Q: What does HSE06 on r2SCAN geometries give for a Zn atom (bonded to 4 O at 1.90 to 2.08 Å) in a-In–Ga–Zn–O with cation ratio In:Ga:Zn = 1:3:6 (melt-quench model no. 5, without defects) (remark: such values missed their lab check; a learned potential made the glass)?
A: The C_Q(⁶⁷Zn) is -23.7 MHz.

Task: estimate the HSE06 on r2SCAN geometries result for a Zn atom (bonded to 4 O; 2.54 Å from the defect) at interstitial H (charge -1; as a hydroxyl; nearest metals Zn at 2.4 Å, Zn at 2.5 Å, Zn at 2.7 Å, Zn at 2.8 Å and In at 2.8 Å) in amorphous In-Zn mixed oxide with a molar In-to-Zn ratio of 1:5 (remark: such values missed their lab check; a learned potential made the glass; it may ionize in a larger cell; metals trap two of the electrons, and in HSE06 such forms are almost never as stable as charge +1; includes a lasting rearrangement of the glass).
Answer: C_Q(⁶⁷Zn) 33.3 MHz